DFT results

formula	system	method	remark	initial-state O 1s binding-energy shift (relative to its element's mean in the defect-free film) [eV]	initial-state O 1s binding-energy shift (relative to the same atom without the defect) [eV]
a-InGaZnO (In:Ga:Zn = 1:1:2)	O atom (bonded to 1 In and 3 Zn; 2.69 Å from the defect) at interstitial H (charge -1; as H on metal; nearest metals In at 1.8 Å, In at 2.0 Å, In at 2.9 Å, Zn at 3.0 Å and Zn at 3.0 Å)	r2SCAN meta-GGA	not checked against measurements; a learned potential made the glass; usually not the lowest form at this charge; includes a lasting rearrangement of the glass; without the cell's charged background, about 0.2 eV higher per unit of positive charge; with the core hole its sign may differ	-0.35	-0.06